DFT results

Within ωB97X-D3(BJ), gaseous WHF5⁺ (doublet, rearranged, cation of: pentafluorohydridotungsten) is found to have a lowest Hirshfeld atomic spin density among the F atoms of 0.01 and a most positive spin population of an individual fluorine atom from Hirshfeld analysis of 0.08.
gaseous RhOF2⁻ (triplet, anion of: difluorooxorhodium) was studied in ωB97X-D3(BJ), where its lowest Hirshfeld atomic spin density among the F atoms equals 0.03 and its most positive spin population of an individual fluorine atom from Hirshfeld analysis equals 0.10.
Within ωB97X-D3(BJ), gaseous AsOF3⁻ (doublet, anion of: trifluorooxoarsenic) is found to have a lowest Hirshfeld atomic spin density among the F atoms of 0.04 and a most positive spin population of an individual fluorine atom from Hirshfeld analysis of 0.17.
gaseous Ta(iPr)F4⁻ (doublet, anion of: tetrafluoro(isopropyl)tantalum) was studied in ωB97X-D3(BJ), where its lowest Hirshfeld atomic spin density among the F atoms equals 0.02 and its most positive spin population of an individual fluorine atom from Hirshfeld analysis equals 0.04.
gaseous NbEtF4⁻ (doublet, anion of: ethyltetrafluoroniobium) was studied in ωB97X-D3(BJ), where its lowest Hirshfeld atomic spin density among the F atoms equals 0.00 and its most positive spin population of an individual fluorine atom from Hirshfeld analysis equals 0.06.
Within ωB97X-D3(BJ), gaseous OsOF3 (name: trifluorooxoosmium) is found to have a lowest Hirshfeld atomic spin density among the F atoms of 0.02 and a most positive spin population of an individual fluorine atom from Hirshfeld analysis of 0.12.
Within ωB97X-D3(BJ), gaseous W(tBu)F5⁻ (doublet, anion of: (tert-butyl)pentafluorotungsten) is found to have a lowest Hirshfeld atomic spin density among the F atoms of 0.00 and a most positive spin population of an individual fluorine atom from Hirshfeld analysis of 0.07.
Within ωB97X-D3(BJ), gaseous Ta(NtBu)F3⁻ (doublet, anion of: (tert-butylimido)trifluorotantalum) is found to have a lowest Hirshfeld atomic spin density among the F atoms of 0.03 and a most positive spin population of an individual fluorine atom from Hirshfeld analysis of 0.04.
Within ωB97X-D3(BJ), gaseous VOF3⁺ (doublet, cation of: trifluorooxovanadium) is found to have a lowest Hirshfeld atomic spin density among the F atoms of 0.02 and a most positive spin population of an individual fluorine atom from Hirshfeld analysis of 0.05.
Within ωB97X-D3(BJ), gaseous WHF3⁻ (doublet, anion of: trifluorohydridotungsten) (remark: a ground state's spin is unsure) is found to have a lowest Hirshfeld atomic spin density among the F atoms of 0.00 and a most positive spin population of an individual fluorine atom from Hirshfeld analysis of 0.06.
Within ωB97X-D3(BJ), gaseous MoSF4⁺ (doublet, rearranged, cation of: tetrafluorosulfidomolybdenum) is found to have a lowest Hirshfeld atomic spin density among the F atoms of 0.02 and a most positive spin population of an individual fluorine atom from Hirshfeld analysis of 0.12.
gaseous MoF3Cl2 (name: dichlorotrifluoromolybdenum) was studied in ωB97X-D3(BJ), where its lowest Hirshfeld atomic spin density among the F atoms equals 0.00, its most positive spin population of an individual fluorine atom from Hirshfeld analysis equals 0.08, its lowest Hirshfeld atomic spin density among the Cl atoms equals 0.07 and its most positive spin population of an individual chlorine atom from Hirshfeld analysis equals 0.09.
Within ωB97X-D3(BJ), gaseous WEtF5⁻ (doublet, anion of: ethylpentafluorotungsten) is found to have a lowest Hirshfeld atomic spin density among the F atoms of 0.00 and a most positive spin population of an individual fluorine atom from Hirshfeld analysis of 0.06.
gaseous ReOF5⁻ (doublet, anion of: pentafluorooxorhenium) was studied in ωB97X-D3(BJ), where its lowest Hirshfeld atomic spin density among the F atoms equals 0.00 and its most positive spin population of an individual fluorine atom from Hirshfeld analysis equals 0.07.